## MnIrCoGe in #216
HSE12s results
computed band gap: 0.0 eV

## CrB in #63, applied [001]–[100] shear of +1.5%
rev-vdW-DF2 results
computed band gap: 0.0 eV
experiment: unstrained CrB (orthorhombic, Bf type, Cmcm): band gap 0 eV (metallic, no gap)

## HfIn2F8 in C2/m
GW (G0W0 from r2SCAN) results
computed band gap: 6.3 eV

## Ba₂VO₃H in #71, under an applied pressure of 3 GPa
r2SCAN results
computed band gap: 1.1 eV

## Pd5AuSn3 in P63/mcm, at 7.5 GPa
PBEsol results
computed band gap: 0.0 eV

## RuCoAg₂Al₆ in #156
SG4 results
computed band gap: 0.0 eV

## In2Al5As6Bi in R3m
HSE06 results
computed band gap: 0.0 eV

## orthorhombic CaZrO3 in Pnma
evGW0@r2SCAN results
computed band gap: 6.1 eV

## Ca₂TiSnPN₃ in #6
SOGGA results
remark: doubtful: the gap is so narrow that the bands may be crossed or inverted
computed band gap: 0.0 eV

## RbLiPbF6 in P312
r2SCANh results
computed band gap: 5.5 eV

## HfSnO₄ in #119
PBEsol results
computed band gap: 3.2 eV

## PdSe in #166
PBEsol+DMFT results
computed band gap: 0.0 eV
experiment: PdSe (B34, P42/m): band gap 0.2 eV (polycrystal, thermal gap, n-type)